Computed values

We ran HSE06 on the Sb$_{\mathrm{Ti}}$ defect in Ti$_2$InN MAX phase (substituted fraction x = 1/16) and found that its electronic DOS in a window of about ±0.4 eV centered on the Fermi energy is 0.389 states/eV per atom.
When a (110)-oriented CsCl-type ScAg surface (t$_{film}$ = 12.0 Å) is calculated with PBEsol, the electronic DOS in a window of about ±0.2 eV centered on the Fermi energy is 0.962 states/eV per atom.
We ran r2SCAN on the Ti$_{\mathrm{Ge}}^{0}$ defect in Ti$_3$Mo$_3$Ge$_2$Si (P31m, trigonal) (27-atom supercell) and found that its mean radial displacement of the defect's first coordination shell (positive outward) is 0.054 Å and its max. displacement of host atoms is 0.231 Å.
We ran rev-vdW-DF2 on CdAt$_2$ (P$\bar{3}$m1, trigonal) and found that its average volume per atom is 38.8 Å^3/atom.
When IrP$_2$ (P2$_1$/c, monoclinic) is calculated with PBEsol, the average volume per atom is 15.1 Å^3/atom.
When GdYSc2O6 (Pmn21) is calculated with r2SCAN, the isotropic Poisson ratio (VRH) is 0.286, the aggregate compressional wave velocity V$_P$ is 7.152 km s⁻¹, the transverse elastic wave velocity in the polycrystal is 3.918 km s⁻¹ and the elastic Debye temperature θ$_D$ is 562.2 K.
When the Pd$_{\mathrm{Ca}}^{0}$ defect in Ca$_2$RhPdN (P4/mmm, tetragonal) (40-atom supercell) is calculated with r2SCAN, the max. displacement of host atoms is 0.301 Å.
When Cd$_3$Mg$_3$Se$_5$Te (Cm, monoclinic) is calculated with PBEsol, the formation energy from the elements is -0.82 eV atom⁻¹.
We ran r2SCAN on a (100)-oriented Ca$_2$ZrO$_4$ surface (Pbam, orthorhombic) (t$_{film}$ = 8.5 Å) and found that its calculated E$_{gap}$ is 2.84 eV.
We ran r2SCAN+rVV10 on a neutral Zn vacancy (5-fold site) in CuZn2WO6 (P1) (30-atom cell) and found that its net spin magnetisation per cell is 1 μ_B and its highest spin magnetic moment among all atomic sites is 0.669 μ_B.
We ran MACE-MPA-0 (machine-learned potential) on MgCeSn2 (I-42m) and found that its formation energy from the elements is -0.44 eV atom⁻¹.
When the Bi$_{\mathrm{Te}}$ defect in BeCu$_2$SnTe$_4$ (I$\bar{4}$, tetragonal) (substituted fraction x = 1/16) is calculated with PBEsol+D3(BJ), the calculated energy separation between the highest filled and lowest empty states is 0.000 eV.